Crystal	Method	γ$_{surf}$ [J/m2]	Critical Δμ for surface clearing [eV]	Absolute chemical potential offset from the nearest phase boundary [eV]
As in Si(001) under −3% strain exposed to Sb at Δμ_Sb = −0.28 eV	r2SCAN	0.651	-0.983	0.70